[PBE+D3(BJ)] hexagonal W3MoS4Se4 (space group P-6m2), arsenic dopant on a selenium site (next to 3 Mo), sublattice concentration 1/12: lattice constant a = 3.211 Å, lattice constant c = 24.76 Å, mean distance from the doped site to its 3 nearest neighbours = 2.535 Å, change in volume per atom = -0.532 %
[DFT-PBEsol] trigonal InAlSb2 (space group P3m1): calculated smallest direct gap = 0.195 eV
[DFT-HSE06] cubic K2ReCl6 (remark: not the ground state): net magnetic moment = 0.3 μB per atom
[DFT-PBEsol] orthorhombic TiMoSi2(100) surface (space group Pmn2_1), 5.9 Å slab: work function = 4.5 eV
[MACE-MPA-0+D3(BJ) (machine-learned potential)] trigonal MgZn2Te3 (space group P3m1), neutral tellurium vacancy defect (next to 1 Mg and 3 Zn), vs. pure elements, 24 atoms/cell: formation energy = 3.4 eV
[DFT (LDA)] GaSe, neutral gallium-on-selenium antisite defect in a sheet, 36-atom simulation cell, Ga-rich chemical potentials (remark: doubtful: it includes the strain energy of another functional's geometry): formation energy = 1.9 eV
[DFT-PBE] orthorhombic TaNbN2 (space group Amm2), neutral tantalum vacancy defect, in-plane strain: +3% biaxial, plane: (11-20), cell size: 32 atoms, μ_i = μ_i(pure element): formation energy = 1.9 eV
[DFT-r2SCAN] trigonal SnO2(0001) surface (space group P3_121), 8.3 Å slab: electron affinity = 5.4 eV [lab value: SnO2 (P42/mnm): electron affinity = 5 eV]
[DFT-HSE06] orthorhombic MoSeTe (space group Pnma): calculated smallest direct gap = 1.474 eV
[PET-OMat-S (machine-learned potential)] tetragonal Fe4Ni(110) surface (space group I4/m), 9.0 Å slab: surface energy = 2.6 J/m²
[SCAN] beta-MoB2: density of states within about 0.4 eV of the Fermi level = 0.276 states/eV per atom
[GLLB-SC] WZ GaAs: calculated smallest direct gap = 0.860 eV [lab value: GaAs (zincblende, F-43m): band gap = 1.43 eV]
[DFT (LDA)] rhombohedral HfNCl (space group R-3m), neutral hafnium vacancy defect, 24-atom supercell, +1.6% in-plane biaxial strain, (0001)-oriented in the ordered crystal's frame, pure-element reservoirs (remark: doubtful: it includes the strain energy of another functional's geometry): formation energy = 12.7 eV
[r2SCAN+D3(BJ)] monoclinic HfSnSe2Te2 (space group Pm), neutral selenium vacancy defect (next to 1 Hf and 2 Sn), 24 atoms/cell: mean outward shift of the defect site's first shell of neighbours = 0.002 Å, largest shift of a host atom = 0.820 Å
[PET-OMat-S (machine-learned potential)] In4P2AsSb (space group Pm), neutral P-on-As antisite, 32-atom cell, from the pure elements: formation energy = 0.0 eV
[DFT-PBEsol] orthorhombic CoPtSi2 (space group Pmn2_1), silver dopant on a platinum site, sublattice concentration 1/8: substitution energy = 2.5 eV
[DFT-HSE06] defect chalcopyrite CdGa2Se4 (space group I-4): calculated widest gap near the Fermi level = 2.478 eV, calculated gap between filled and empty levels = 2.478 eV [lab value: band gap = 2.43 eV (single crystal, photoelectric measurements)]
[DFT-PBE] rhombohedral In4Al3GaAs4Sb4 (space group R3m): calculated band gap = 0.0 eV
[PET-OMAD-S (machine-learned potential)] trigonal SnGe2Se2Te(11-20) surface (space group P3m1), 4.1 Å slab: surface energy = 0.3 J/m²
[LAK] SnPt2S2Te3Se, free-standing 2D crystal: energy of mixing from SnPt2S2Se4 and SnPt2S2Te4 as such sheets = 4.428 meV/atom
[PBE+D3(BJ)] monoclinic ZrCl4 (space group P2/c): mean electronic relative permittivity = 3.372, long-wavelength refractive index (mean over directions) = 1.836
[AM05] ZrTi3Si4 (space group Cmc21), Ni substituting for Si (site 3 of 3), 1 in 16: density of states within about 0.4 eV of the Fermi level = 0.513 states/eV per atom
[PBE+D3(BJ)] monoclinic CuTe2Cl (space group P2_1/c): mean electron effective mass = 0.59 electron masses
[DFT (LDA)] trigonal ZnSiN2(11-20) surface (space group P3m1), 9.2 Å slab (remark: doubtful: it includes the strain energy of another functional's geometry): surface energy = 1.5 J/m²
[DFT-HSE06] HfTiS2Se2 (space group P3m1), P substituting for Se (next to 3 Hf), 1 in 8 (remark: doubtful): net spin moment of the cell = 0.001 μB, largest spin moment on one atom = 0.000 μB
[SCAN] monoclinic Ta3NbN4O4 (space group Cm) (remark: doubtful: it includes the strain energy of another functional's geometry): formation energy = -2.0 eV per atom
[HSE03] In3P2As (space group P3m1), (11-20) surface, 10.5 Å film: calculated band gap = 1.4 eV
[DFT-PBEsol] HfTiGe2Si2 (space group C2), (100) surface, 8.7 Å film: surface energy = 1.7 J/m²
[PW91] chalcopyrite CdGeAs2(110) surface (space group I-42d), 6.4 Å slab (remark: doubtful: it includes the strain energy of another functional's geometry): surface energy = 0.5 J/m²
[DFT-PBEsol] Y2Al3As2, (001)-oriented slab, roughly 14 angstroms thick, using the ordered phase's crystallographic axes: density of states within about 0.2 eV of the Fermi level = 0.339 states/eV per atom
[DFT-PBE] Bi2Sb2SeTe5 (space group Cm) (remark: doubtful: it includes the strain energy of another functional's geometry): formation energy = -0.2 eV per atom
[DFT-PBE] trigonal In3PAs2 (space group P3m1): lattice constant a = 4.321 Å, lattice constant c = 10.59 Å